First-principles data

With LAK with a full core hole on r2SCAN geometries, we obtain for an O atom (neighbours Ga at 1.86 Å (which has 4 O), Zn at 1.92 Å (3 O), In at 2.21 Å (5 O)) in low-density a-InGaZnO4 (ρ = 4.75 g/cm³) (defect-free, quenched sample 8, 1 eV broadening, energy scale calibrated to ZnO's measured peak) (remark: such values missed their lab check; a learned potential made the glass) an onset energy of the oxygen K-edge NEXAFS spectrum at the 0.25 Mb level of 531.63 eV, a center of gravity of the O K-edge absorption from 528 to 548 eV of 538.28 eV, an energy of the 1st of 4 peaks in the oxygen K-edge X-ray absorption spectrum of 533.0 eV, an O K-edge NEXAFS peak energy (2nd peak out of 4) of 536.8 eV, an O K-edge photoabsorption peak location (no. 3 of 4) of 542.5 eV and an energy position of peak 4 of 4 in the O K-edge X-ray absorption near-edge structure of 546.2 eV.
Calculations on an O atom (bonded to 3 Ga; 2.89 Å from the defect) (the higher in coupling of 2 such) at an O vacancy holding one H (charge +1; as H on metal; the missing O was bonded to 3 Ga; nearest metals Ga at 1.7 Å, Ga at 1.9 Å, Ga at 2.8 Å, Ga at 2.9 Å and Ga at 3.2 Å) in amorphous Ga2O3 with HSE06 on r2SCAN geometries (remark: such values missed their lab check; a learned potential made the glass) yield a nuclear quadrupole coupling constant C_Q of ¹⁷O of 6.59 MHz.
With r2SCAN+rVV10, we obtain for one He atom in a-Y2O3 (at one cell's bottleneck, in a ring of 3 Y and 3 O atoms, centred 1.92 Å from the nearest atom of the undisturbed glass, closest contact He to O 2.08 Å, at the transition state) (remark: a learned potential made the glass; bonds of the glass change) a q_Bader(He) of -0.05 e, a max. atomic displ. (host atoms) of 0.69 angstrom and a glass strain energy of 0.31 eV.
With rev-vdW-DF2, we obtain for a stepped Rh(211) slab with one Sc-for-Rh substitution in its topmost atomic plane a z(Sc) − z(top atoms of clean surface) of 0.19 angstrom, an off-center displacement of Sc of 0.27 angstrom, a minimum Sc–Rh interatomic distance of 2.63 angstrom, a q_Bader(Sc) of 1.41 e and a largest shift in a host atom's position of 0.07 angstrom.
Calculations on aqueous hydrolysis of Si(OH)3-OH at the Si–O linkage (2 further explicit waters, in pure water, associative path) with LC-ωPBE-D3(BJ)/SMD//B3LYP-D4 (remark: this method missed its lab check) yield a ΔG_RC relative to isolated reactants (T = 25 °C) of 17.5 kJ/mol, a free energy ΔG of the reaction intermediate referenced to infinitely separated reactants (adduct, 25 °C) of 96.7 kJ/mol and a G(product complex) − G(separated reactants) at 25 °C of 15.4 kJ/mol.
Calculations on Si on C's site in 3C-SiC (space group F-43m) (3C polytype, charge +1, spin 1/2, about Cs symmetry, nucleus: Si with 3 C at 1.87 to 1.88 Å and 1 Si at 2.16 Å, 2.16 Å from the atom with the most spin) with HSE06 (remark: the isotropic part lacks core polarization) yield a ²⁹Si principal hyperfine coupling constant (smallest in magnitude) of 6.98 MHz, an intermediate-magnitude principal value of the ²⁹Si hyperfine tensor of 10.3 MHz and a largest-magnitude principal component of A(²⁹Si) of 10.8 MHz.
Calculations on an Au-on-In substitution (AuIn) in cubic In2O3 (on the In site with 6 O neighbours at a mean 2.18 Å, net spin 1 μB at charge +1 and 0 μB at charge 0, in a metastable form at charge 0) with r2SCAN (remark: one charge is never the lowest (negative U); this method missed its lab check) yield a (+1/0) level relative to the valence band maximum of 1.15 eV and a (+1/0) level's depth below the conduction band minimum of 0.51 eV.
With PBEsol on rescaled r2SCAN geometries, we obtain for interstitial C paired with Mg substituting for Ru in Ru (space group P63/mmc) (96-site supercell) (remark: not checked against measurements; the interaction reaches far, so further shells and periodic images may matter) a binding energy E_b in the most energetically favorable arrangement identified (positive values indicate attraction) of 0.321 eV.
With DD-PBE0 on HSE06 geometries, we obtain for a Be–H defect pair (Be_Al–H_i) in AlN (charge -1, spin 1/2, about Cs symmetry, nucleus: Al with 4 N at 1.87 to 1.90 Å, 4.0 Å from the atom with the most spin) (remark: this charge is never the stable one; the isotropic part lacks core polarization) an isotropic ²⁷Al HFCC of 24.0 MHz and an axial part b of the aluminum-27 hyperfine interaction (A∥ = A_iso + 2b) of 2.35 MHz.
Calculations on the removal of one surface atom as SiF4(g) on F-terminated Si(111) (one F per top Si atom) with 3.5 F per nm² additionally adsorbed (1.15 nm² cell) with RPBE//r2SCAN+rVV10 (remark: not checked against measurements; a rebuilt layer, which a real surface needn't reach; an upper bound) yield a removal energy at the easiest site found, with any ligands taken from the surface of 1.16 eV.
Calculations on an O vacancy holding one H (charge -1; with two electrons trapped on metals) in amorphous oxide with a metal composition of In:Ga:Zn = 4:1:1 with r2SCAN (remark: not checked against measurements; a learned potential made the glass; without the cell's charged background, about 0.2 eV higher per unit of positive charge; with the core hole its sign may differ; most sites may ionize in a larger cell; some sites aren't minima in HSE06; some sites include a lasting rearrangement of the glass; most sites are probably less stable than at charge +1) yield a mean of 23 per-site averages of the initial-state O 1s XPS binding energy shift for oxygen within 4 Å of the defect, with respect to the same atoms in its absence of -0.05 eV, a ΔBE(O 1s) (initial state, with defect minus without for the same atoms, mean over O at r ≤ 4 Å from the defect, min over 23 sites) of -0.18 eV and an initial-state chemical shift of the O 1s binding energy (average for neighbouring O atoms up to 4 Å from the defect, relative to their own defect-free values, upper end of the range over 23 sites) of 0.07 eV.
With LAK on r2SCAN geometries, we obtain for an O atom (bonded to 3 Ga; 3.61 Å from the defect) at interstitial H (charge -1; as H on metal; nearest metals Ga at 1.6 Å, Ga at 2.3 Å, Ga at 2.4 Å, Ga at 2.9 Å and In at 3.2 Å) in amorphous In-Ga oxide (In:Ga = 1:5) (remark: such values missed their lab check; a learned potential made the glass; usually not the lowest form at this charge) a nuclear quadrupole coupling constant C_Q of ¹⁷O of 5.97 MHz.
Calculations on the reaction Co(acac)2* → Co(CH3C(O)CHC(CH2)O)(acac)* + H* on Si-terminated CoSi2(111) precovered with 2.7 acac per nm² (1.49 nm² cell, acac: acetylacetonate) with r2SCAN+rVV10//rev-vdW-DF2 (remark: the same calculation in rev-vdW-DF2 missed its lab check on clean surfaces' barriers; the barrier may be far too high, as the path may not begin at the reactant's lowest pose; the surface itself rearranges; the layer rearranges into a higher form than its reference, and a lower one may exist; the search may have missed a lower arrangement of the layer; may be bound too weakly, as this method favours another spin; it binds differently on the clean surface) yield a ΔΔE_TS (covered − clean, each vs. gas phase) of 2.71 eV.
Calculations on the etch step (*NH)2(*O)SiF + HF(g) + NH3(g) → (*NH)(*O)SiF2 + *NH2 + NH3(g) (HF breaking the Si-N back bond, with NH3 as the proton's relay) on a-Si2N2O slab carrying 1.7 NH2, 3.4 OH and 3.4 NH per nm² of surface (at the Si that starts bonded to F at 1.59, O at 1.64, N at 1.69 and N at 1.71 Å, whose 1.71 Å bond breaks, 1.18 nm² cell) with r2SCAN+rVV10 (remark: a proton is already shared or passed in the adsorbed state; one patch of a glass that a learned potential made; one site of one small amorphous model; the surface is metastable, as it has a lower form) yield a zero-point energy term ΔZPE in the reaction barrier from the adsorbed state of 0.03 eV and a zero-point correction ΔE_ZPE to the adsorption energy of the co-adsorbed reactant pair of 0.13 eV.
With DD-PBE0, we obtain for amorphous indium tungsten zinc oxide (In:W:Zn = 3:1:2 in atomic ratio) with interstitial hydrogen (155-atom sample no. 1, Fermi level at the conduction band minimum, against ½H2) (remark: a learned potential made the glass; not checked against measurements; includes a lasting rearrangement of the glass) a ΔE_f of OH adjacent to two trapped electrons at its lowest-energy site (q = -1) of -0.78 eV.
With r2SCAN, we obtain for an O atom (bonded to 4 In; 3.80 Å from the defect) at an O vacancy holding two H (charge 0; as two H on metals; the missing O was bonded to 3 In and 1 Zn; nearest metals In at 2.0 Å, Zn at 2.3 Å, In at 2.5 Å, In at 2.5 Å and Zn at 2.6 Å) in amorphous oxide with a metal composition of In:Ga:Zn = 2:1:3 (remark: not checked against measurements; a learned potential made the glass; with the core hole its sign may differ) an initial-state oxygen 1s core-electron binding energy minus its mean value in the film without defects of 0.06 eV and an initial-state O 1s core-level binding energy shift relative to the same atom in the defect-free structure of 0.00 eV.
Calculations on a N-on-S substitution (NS) in orthorhombic Sb2S3 (on the 4c site with 3 Sb neighbours at a mean 2.75 Å) with r2SCAN+rVV10 with HSE06 band edges (remark: a charge may not be stable; an unsure finite-size correction; this method missed its lab check) yield a (+5/+4) level relative to the valence band maximum of 0.18 eV and a (+5/+4) level's depth below the conduction band minimum of 1.65 eV.
With r2SCAN with HSE06 band edges, we obtain for a Pt-on-La substitution (PtLa) in cubic La2O3 (on the 24d site with 6 O neighbours at a mean 2.45 Å) (remark: such peaks were too low in GaN) a vertical emission energy for radiative hole capture by the -3 state of 1.83 eV.
With HSE06 (relaxed in HSE06), we obtain for F on O's site in amorphous In-Ga-Zn oxide (In:Ga:Zn = 1:3:2) (at an O site originally bonded to Ga at 1.87 Å, In at 2.07 Å, In at 2.07 Å) (remark: a learned potential made the glass; not checked against measurements; one site in one model) a Fermi level, counted upwards from the conduction band minimum, at which the ion takes two electrons and parts into a neutral O vacancy and a distant ion (charge +1) of 0.08 eV.
Calculations on Y on Hf's site next to interstitial Cu in monoclinic HfO2 (space group P21/c) (charge -1, spin 1/2, about C1 symmetry, nucleus: Hf with 7 O at 2.04 to 2.26 Å, 4.28 Å from the atom with the most spin) with PBEsol on HSE06 geometries (remark: this charge is never the stable one) yield an atomic spin population (Voronoi partitioning) of 0.024 electrons.
With harmonic transition-state theory on RPBE//rev-vdW-DF2, we obtain for the reaction SiH3CH3* → SiH2CH3* + H* on Si-terminated MnP-type RhSi(011) (axes b < a < c) precovered with 10.1 F per nm² (1.58 nm² cell) (remark: the surface itself rearranges; the layer rearranges into a lower form than its reference; the layer has a lower arrangement that the search missed; counts from the reactant's rearranged layer; may include a further rebuilding of the surface; the barrier may be too low, as DFT didn't follow the whole path; the reactant is unbound in this method, so this means little) a log10(k_f/s⁻¹) at 200 °C of 9.1, a log10(k_f/s⁻¹) at 300 °C of 9.6 and a log10(k_f/s⁻¹) at 400 °C of 10.0.
With PBEsol on HSE06 geometries, we obtain for an Ir-on-Zn substitution (IrZn) in ZnO (charge 0, spin 3/2, about C3v symmetry, nucleus: Ir with 4 O at 2.13 to 2.15 Å, part of the defect and with the most spin) an atomic spin population (Voronoi partitioning) of 2.060 electrons.
With optB88-vdW//rev-vdW-DF2, we obtain for the reaction SiH3N(CH3)2* → SiH2N(CH3)2* + H* on Si-terminated PtSi(011) (axes b < a < c) precovered with 3.8 PF3 per nm² (1.58 nm² cell) (remark: the same calculation in rev-vdW-DF2 missed its lab check on clean surfaces' barriers; counts from the reactant's rearranged layer; any barrier to entering the layer is left out) a saddle-point energy with respect to the gaseous reactant of -0.53 eV.
With HSE06-D3(BJ)//r2SCAN+rVV10 with a CCSD(T) cluster correction, we obtain for the etch step (*Ge)GeHF2 → *GeF + GeHF(g) (GeHF leaving) on Ge(111):H (1 H per top Ge) (1.25 nm² cell) (remark: r2SCAN+rVV10 missed its lab check on desorption) a reaction energy ΔE with the products at infinite separation of 1.97 eV.